Crystal & Case & Method & Largest Cl–V–S bond angle [deg] \\
\hline
gaseous VCl3(SMe) & name: trichloro(methanethiolato)vanadium & ωB97X-D3(BJ) & 106 \\